Computed values

(101)-oriented α-cristobalite SiO2 with a single-silanol surface concentration of 4.9 × 10¹⁴ cm⁻², C atom (in C8H19MoN2O; bonded to 3 H and C; one of 6 alike) of the adsorbed product of the step O-Mo(NtBu)2(NMe2)* + H2O → O-Mo(NtBu)2(OH)* + HNMe2 (earlier: Mo(NtBu)2(NMe2)2 binds at O-H and loses NMe2 as HNMe2), coverage 0.61 × 10¹⁴ cm⁻² / r2SCAN ΔSCF on r2SCAN+rVV10 geometries (remark: its lab check passed, but had no case like this; the product may have lower forms) / core-level C 1s binding energy (from the vacuum level of the adsorbate-free surface, calibrated to one measured line): 290.12 eV
Ru(0001)-(2×2) with 0.25 ML of O in hcp sites, C atom (in C6H5S; bonded to H and 2 C, and to O of the surface) of reacted PhSH (split into C6H5S (on O and Ru) and H (on Ru)), coverage 0.99 × 10¹⁴ cm⁻² / PBEsol ΔSCF on r2SCAN+rVV10 geometries (remark: its lab check passed, but had no case like this; other products may be lower) / core-level C 1s binding energy (from the Fermi level, calibrated to one measured line): 285.68 eV
Mo(110)-(2×1)-O (θ = 1/2, 3-fold hollow sites), C atom (bonded to H, C and N; one of 2 alike) of intact adsorbed 1,3-dimethylimidazol-2-ylidene, coverage 0.89 × 10¹⁴ cm⁻² / RPBE ΔSCF on r2SCAN+rVV10 geometries (remark: its lab check passed, but had no case like this) / core-level C 1s binding energy (from the Fermi level, calibrated to one measured line): 285.75 eV
surface-hydroxylated m-HfO2(-111) (2.3 OH_t and 2.3 OH_br per nm²), C atom (in C5HF6O2; bonded to H and 2 C) of reacted hexafluoroacetylacetone (enol) (split into C5HF6O2 (on Hf) and H (on O)), coverage 0.76 × 10¹⁴ cm⁻² / PBEsol ΔSCF on r2SCAN+rVV10 geometries (remark: its lab check passed, but had no case like this; other products may be lower) / core-level C 1s binding energy (from the vacuum level of the adsorbate-free surface, calibrated to one measured line): 290.10 eV
clean (100) surface of silicon with p(2×2) ordering of buckled dimers, C atom (bonded to 2 C and O) of intact adsorbed hexafluoroacetylacetone (enol), coverage 0.85 × 10¹⁴ cm⁻² / PBEsol ΔSCF on r2SCAN+rVV10 geometries (remark: its lab check passed, but had no case like this; less sure, as electrons probably drifted into a level that the hole pulls down) / core-level C 1s binding energy (from the vacuum level of the adsorbate-free surface, calibrated to one measured line): 291.63 eV